[optB88-vdW//rev-vdW-DF2] adsorbed Ru(c-C(CH2CH2)CHCHCHCHCH)(CH2CHCHCH2) on Ru(10-15) (remark: the same calculation in rev-vdW-DF2 missed its lab check; a bond is so stretched that an adsorbate may be little more than its pieces; some starts fell apart, so it may be short-lived): E_form (ref. Ru(s), CH4(g), H2(g)) = 7.93 eV
[r²SCAN+rVV10//rev-vdW-DF2] MoO(PhEt) adsorbed on Mo(111), PhEt: ethylbenzene (remark: the same calculation in rev-vdW-DF2 missed its lab check): formation energy relative to Mo(s), CH4(g), H2O(g) and H2(g) = 4.54 eV